MnPtSe₃S [Pm] by HSE (remark: doubtful: it includes the strain energy of another functional's geometry) => E_mix (ref. MnPtSe₄ and MnPtS₄, both P2/m) 8.940 meV atom⁻¹